DFT results

r2SCAN+rVV10 predicts that the Sc$_2$Mn$_2$Ga$_2$C(100) surface (C2/m) (4.3 Å thick layer) has a net spin moment of 1.09 μB per atom. GAM gives V$_2$Mn$_4$GeSi (P4/mmm) (remark: doubtful) a D(E) averaged from about 0.4 eV below to about 0.4 eV above E$_F$ of 0.610 states/eV per atom, a spin polarisation of the electronic states near the Fermi level of -70.68 % and a largest atomic spin magnetic moment of 0.854 μB. SevenNet-l3i5 (machine-learned potential) gives Ti$_2$WMoC$_4$ (C2/m) a Hill-averaged shear modulus G$_H$ of 138.7 GPa, an E$_{Hill}$ of 357.5 GPa, an isotropic Poisson ratio (VRH) of 0.289, a longitudinal wave velocity of the polycrystalline aggregate of 7.397 km s⁻¹, a transverse elastic wave velocity in the polycrystal of 4.032 km s⁻¹ and an elastic Debye temperature θ$_D$ of 615.3 K. DFT (PBEsol) predicts that BaSeP$_2$O$_8$ (C2/m) has a bulk modulus B of 63 GPa. HSE12s gives RhCoZnAl (F-43m) a D(E) averaged from about 0.2 eV below to about 0.2 eV above E$_F$ of 0.249 states/eV per atom and a ⟨v$_F$⟩ of 8.686 10⁵ m/s. r2SCAN+D3(BJ) predicts that Hf$_4$Se$_7$S (Pm) has a mean interatomic distance between sulfur and its 3 nearest neighbouring atoms of 2.546 Å and a mean interatomic distance between selenium and its 3 nearest neighbouring atoms of 2.667 Å. DFT (PBEsol) gives a neutral Zr-on-Ti antisite in Zr2TiS6 (P-3m1) (36-atom cell, from the pure elements) (remark: doubtful: it includes the strain energy of another functional's geometry) an E$_f$ of -1.02 eV. PET-OMat-S (machine-learned potential) gives the (110) surface of Sc4AsSe4 (I4/m) (12.0 Å film) a specific surface energy of 0.78 J/m2. r2SCAN+SOC gives the VMo$_4$(100) surface (C2/m) (18.9 Å thick layer) a work function Φ of 4.11 eV. r2SCAN50 gives a neutral native O interstitial in clinohedrite (CaH$_2$ZnSiO$_5$) (40-atom host supercell) a calculated largest gap near E$_F$ of 9.027 eV and a calculated E$_{LUMO}$ − E$_{HOMO}$ of 9.027 eV. TASK predicts that Fe-site Cu in Li$_2$FeBr$_4$ (Cmmm) (1-in-4 replacement) has a total magnetization of the cell of 13 μB and a largest atomic spin magnetic moment of 3.823 μB. DFT (PBEsol) gives the Sr$_2$Sc$_2$O$_5$(110) surface (C2/m) (7.7 Å thick layer) an ionization potential (IP) of 3.91 eV. DFT (PBEsol) predicts that SrPtZn (P-6m2) has a D(E) averaged from about 0.2 eV below to about 0.2 eV above E$_F$ of 0.356 states/eV per atom, a ⟨v$_F$⟩ of 7.086 10⁵ m/s, a Hill-averaged shear modulus G$_H$ of 24.15 GPa, an E$_{Hill}$ of 64.56 GPa, an elastic stiffness c11 of 124.2 GPa and an elastic stiffness c12 of 83.88 GPa. r2SCAN+D3(BJ) gives the Cd$_4$HgS$_4$Se(11-20) surface (R3m) (4.2 Å thick layer) an ionization potential (IP) of 6.02 eV. rVV10 predicts that In$_4$GaAl$_3$N$_8$ (Cm) has a calculated largest gap near E$_F$ of 0.760 eV and a calculated E$_{LUMO}$ − E$_{HOMO}$ of 0.760 eV. EAM (force field) predicts that Ta$_5$W$_3$ (P4/mmm) has a V/N of 17.1 Å³ per atom. MEAM (force field) predicts that Mg5Y (P4/mmm) (remark: doubtful: it relaxed to a cell whose proportions differ from the given one's by over 8%) has a V/N of 24.0 Å³ per atom. vdW-DF3-opt2 gives Zr-site Ru (site 1 of 4) in Zr$_5$Te$_6$ (P-3m1) (1-in-15 replacement) a D(E) averaged from about 0.4 eV below to about 0.4 eV above E$_F$ of 0.705 states/eV per atom. r2SCAN meta-GGA gives the neutral C interstitial in TiFe$_3$Al$_2$ (P4/mmm) (24-atom host supercell) a D(E) averaged from about 0.4 eV below to about 0.4 eV above E$_F$ of 0.576 states/eV per atom, a spin polarisation of the electronic states near the Fermi level of -28.72 %, a total magnetization of the cell of 4.03 μB and a largest atomic spin magnetic moment of 2.095 μB. PET-MAD-S 1.6 (machine-learned potential) gives Na substituting for Zr in L12 ZrRh3 (Pm-3m) (1 in 8) a substitution energy of 4.44 eV. r2SCAN meta-GGA gives neutral In on the Cr site in InCrO$_3$ (R-3) (40-atom host supercell) an average outward breathing displacement of the defect's nearest neighbours of 0.120 Å and a greatest distance moved by any host atom of 0.152 Å. DFT-LDA predicts that a two-dimensional (2D) nanosheet of Hf$_4$ZrS$_{10}$ (C2/m) (1-layer) has a CBM depth below vacuum of 5.48 eV. DFT (PBEsol) gives Rb$_2$TeSe$_2$ (Cmc2$_1$) a V/N of 33.2 Å³ per atom. PET-OMat-S (machine-learned potential) gives Ta-site Nb in TiTaCo$_2$Al$_4$ (Pmm2) (1-in-4 replacement) a substitution energy of -0.21 eV.